DFT results

BLYP predicts that IrRhNiAl3 (space group P4mm) has a DOS within ~0.2 eV of EF of 0.424 states/eV per atom.
PBE gives PbSiGe2 (space group Pmm2, #25) (remark: doubtful) a DOS within ~0.2 eV of EF of 0.096 states/eV per atom.